rhombohedral Y₄Zn₂Al (#166) was studied in DFT-r2SCAN, where its ΔE_f equals -0.26 eV atom⁻¹.